Crystal & Case & Functional & Remark & d$_{min}$(Zn-Zn) in the cluster [Å] & Distance to the nearest surface Ru atom [Å] & Overall charge state of the cluster from Bader charge analysis [e] & Total Hirshfeld spin moment of the cluster [μ_B] & Binding energy of the cluster to the surface, relative to the free cluster in the same frozen geometry (positive if bound) [eV] \\
\hline
zinc cluster containing 5 atoms, supported on ruthenium(0001) & most stable structure that is 3D or stands on the surface & r2SCAN+rVV10 & the program warned about an electronic state & 2.46 & 2.56 & 0.66 & 0.0 & 9.25 \\